With r2SCAN, we obtain for 4H-SiC with aluminum doping of 10^18 cm⁻³ for a growth temperature of 1525 °C and an anion share of 1 a log10 of the hole concentration in cm⁻³ of 17.45 and a supersaturation in energy terms of -1.28 eV.